Task: estimate the one-shot HSE06 on r2SCAN+rVV10 orbitals and geometries result for a free-standing (110) film of 6 cation layers cut from rutile (P42/mnm) TiO2 (2×1 cell, bare, doped with 1 Ca for Ti and 1 O vacancy per 38 Å² cell, dopants in the second cation layer) (remark: not checked against measurements; includes a move of the O vacancy to the surface).
Answer: solution energy (taking up rock-salt CaO and giving off rutile TiO2) 1.286 eV per Ca

Task: estimate the LAK on r2SCAN geometries result for an O atom (bonded to 3 Ga; 3.53 Å from the defect) at interstitial H (charge +1; as a hydroxyl; nearest metals Ga at 2.4 Å, Ga at 2.5 Å, Ga at 2.7 Å, Ga at 3.1 Å and Ga at 3.4 Å) in amorphous Ga-Zn-O with Ga:Zn = 5:1 (remark: such values missed their lab check; a learned potential made the glass; includes a lasting rearrangement of the glass).
Answer: quadrupole coupling C_Q of ¹⁷O 6.21 MHz

Q: What does rev-vdW-DF2 give for the surface reaction Ir(CO)* ⟶ Ir* + CO* over mixed Al–Ir-terminated IrAl (110) bearing 6.8 Al(CH$_{3}$) per nm² of precoverage (surface cell area 1.02 nm²) (remark: this method missed its lab check on clean surfaces' barriers; the barrier may be too high, as the path starts above the reactants' lowest state)?
A: The activation barrier from the adsorbed reactant is 2.93 eV and the energy of the transition state less that on the clean surface, both relative to the gas is -0.09 eV.

Q: What does r2SCAN+rVV10 give for wurtzite ZnO doped with 8.33% Ca on the cation sites ((0001) thin film, +2% epitaxial strain, one Zn$_{44}$Ca$_{4}$O$_{48}$ SQS supercell, lowest unconstrained path found for ferroelectric switching of 48 f.u.) (remark: not checked against measurements)?
A: The switching barrier is 47.4 meV per formula unit.

Q: What does G0W0@r2SCAN + r2SCAN relaxation energies give for an Ir substitutional on Mg in normal spinel Al$_{2}$MgO$_{4}$ (remark: spin-orbit coupling matters here, and is left out; less sure for a partly filled d or f shell; an unsure finite-size correction; the host's gap may be too narrow; not converged with the cell's size; not checked against measurements)?
A: The transition level above valence band (+3/+2) is 1.71 eV and the transition level above valence band (-2/-3) is 7.38 eV.

Task: estimate the binary-encounter-Bethe (BEB) theory on G0W0 levels//ωB97X-D3(BJ) result for gaseous InH2(OMe) (name: dihydrido(methoxo)indium) (remark: not checked against measurements).
Answer: total electron-impact ionization cross section at 70 eV 10.2 Å², total electron-impact ionization cross section at 100 eV 10.1 Å², total electron-impact ionization cross section at 200 eV 8.33 Å², total electron-impact ionization cross section at 500 eV 5.12 Å² and total electron-impact ionization cross section at 1000 eV 3.18 Å²

Q: What does PBEsol ΔSCF on r2SCAN+rVV10 geometries give for an F atom (bonded to C) of intact adsorbed CF2 on HfO$_{2}$ (amorphous, 6.7 surface OH per nm²) (coverage = 0.84/nm2) (remark: not checked against measurements; one small patch, and a learned potential made the glass; partly dissociated, with a bond stretched by over 18%; at best metastable, as a reacted form is lower; a bond of the surface opens)?
A: The core-level F 1s binding-energy shift (relative to F bonded to C in gaseous CF2) is -4.80 eV.

Q: What does r2SCAN on r2SCAN+rVV10 geometries give for a freestanding (001)-oriented monoclinic Hf$_{0.5}$Zr$_{0.5}$O$_{2}$ (P21/c) thin film with a thickness of 6 cation layers (Hf and Zr in alternate planes, 2×1 cell, bare, doped with 1 Mg for Hf and 1 O vacancy per 53 Å² cell, dopants in the middle layers) (remark: not checked against measurements)?
A: The solution energy (taking up rock-salt MgO and giving off monoclinic HfO2) is 1.374 eV per Mg.

Q: What does LAK on r2SCAN geometries give for hexagonal AlN (P63mc) with Sn substituting for 6.25% of the Al atoms (3.0×10²¹ cm⁻³) (neutral dopants arranged periodically, fixed undoped r2SCAN cell, without spin-orbit interaction) (remark: not checked against measurements)?
A: The calculated mean energy of the minority-spin impurity band in the gap (above the valence band edge) is 5.18 eV, the calculated bottom of the minority-spin impurity band in the gap (above the valence band edge) is 4.41 eV, the calculated top of the minority-spin impurity band in the gap (above the valence band edge) is 5.53 eV, the filling of the minority-spin impurity band in the gap is 0.0 %, the share on Sn of the minority-spin impurity band in the gap is 32 % and the share on Sn's neighbors of the minority-spin impurity band in the gap is 51 %.

Task: estimate the transition-state theory on HSE06-D3(BJ)//r2SCAN+rVV10 with a ωB97M-V cluster correction result for the reaction O-H* + Si2Cl6 → O-Si(SiCl3)Cl2* + HCl (first ligand exchange; SiCl3 = trichlorosilyl) on 4H-SiC(0001), with one OH on each top Si atom (0.98 nm² supercell) (remark: r2SCAN+rVV10 missed its lab check on barriers; on the hexagonally stacked one of this polytype's two terraces).
Answer: log10 of the rate constant of crossing the barrier in s⁻¹ (from the adsorbed state, 300 °C) -3.8 and log10 of the rate constant of crossing the barrier in s⁻¹ (from the adsorbed state, 400 °C) -1.6

Task: estimate the ωB97M-V/C-PCM//B3LYP-D4 result for the cleavage of the Si-H bond of Si(GeH$_{3}$)$_{3}$-H (a cluster model of SiGe) by OH⁻ with N(CH$_{3}$)$_{4}$⁺ in aqueous solution (associative mechanism, 3 additional explicit waters, preformed etchant complex at 1 mol/L) (remark: this method missed its lab check).
Answer: Gibbs energy barrier at 25 °C (largest rise from the reactants or any minimum reached first) 85.5 kJ/mol and log10 of the Eyring rate per bond in s⁻¹ (25 °C, 1 mol/L of preassociated etchant) -2.2

Q: What does PBEsol give for the band of the rock of CH3 bonded to N (the highest in wavenumber of 3 such; one mode per cell) at the reacting site before the step SiMe3* → SiMe2* + Me* (earlier: SiMe3(NMe2) dissociates at its bond to NMe2) on clean Ru(0001) (cell area 1.0 nm²) (remark: such values missed their lab check in r2SCAN+rVV10)?
A: The harmonic wavenumber is 1157 cm-1.